Calculated properties

Compound & Space group & Method & Remark & κ$_{L}$,max/κ$_{L}$,min (r2SCAN+U, 300 K) & Lattice thermal conductivity κ$_{l}$ along the lowest-conductivity direction, calculated with r²SCAN+U at 300 K [W/m-K] & Average lattice thermal conductivity at 300 K from the Boltzmann transport equation with r2SCAN+U [W/m-K] \\
\hline
NaMnSi$_{2}$O$_{6}$ clinopyroxene & - & Boltzmann equation in r2SCAN+U & without scattering by spins & 1.61 & 6.37 & 7.98 \\
BaNi$_{2}$(AsO$_{4}$)$_{2}$ & R$\bar{3}$ & Boltzmann equation in r2SCAN+U & without scattering by spins & 2.51 & 1.85 & 3.72 \\
Bi2Fe4O9 & Pbam & Boltzmann equation in r2SCAN+U & without scattering by spins & 1.34 & 3.14 & 3.72 \\
Cu$_{2}$FeO$_{4}$ & Imma & Boltzmann equation in r2SCAN+U & without scattering by spins & 1.18 & 5.27 & 5.63 \\